Calculated properties

Q: What does DFT (r2SCAN) give for zirconium rhodium arsenide (Zr4RhAs) [I422, #97]?
A: The formation energy per atom is -0.80 eV/atom.

Q: What does hybrid DFT (HSE06) give for otavite (CdCO3) [R-3c, #167]?
A: The formation energy per atom is -1.42 eV/atom.
Experiment gives it a formation enthalpy of -750.6 kJ/mol.

Q: What does DFT (r2SCAN) give for yttrium zirconium copper silicide (YZrCu4Si4) [P4/mmm, #123]?
A: The formation energy per atom is -0.55 eV/atom.

Task: estimate the r2SCAN+rVV10 result for Rb2ZnTe3 [C2/m].
Answer: formation energy per atom -0.82 eV/atom

Task: estimate the DFT (r2SCAN) result for gamma-CaSO4 [P6222, #180].
Answer: formation energy per atom -2.38 eV/atom
Experimentally, it has a formation enthalpy of -340.4 kcal/mol (α, soluble).

Q: What does r2SCAN+rVV10 give for ZnGeSbP [P2221]?
A: The formation energy per atom is -0.12 eV/atom.

Task: estimate the DFT (r2SCAN) result for Hf3CBi [Cmcm, #63].
Answer: formation energy per atom -0.58 eV/atom

Task: estimate the DFT (r2SCAN) result for ytterbium zirconium oxide (YbZrO3) [R3c, #161].
Answer: formation energy per atom -3.56 eV/atom

Task: estimate the DFT (r2SCAN) result for rhodium indium lead selenide (Rh3InPbSe2) [R-3m, #166].
Answer: formation energy per atom -0.47 eV/atom

Q: What does DFT (r2SCAN) give for titanium phosphide (TiP2) [P4/nmm, #129]?
A: The formation energy per atom is -0.84 eV/atom.

Task: estimate the rev-vdW-DF2 result for hafnium bromide (HfBr) [R-3m, #166].
Answer: formation energy per atom -0.98 eV/atom

Task: estimate the DFT (r2SCAN) result for LiBH4 [F-43m].
Answer: formation energy per atom -0.26 eV/atom
Experimentally, LiBH4 (Pnma) has a formation enthalpy of -190.8 kJ/mol (298 K).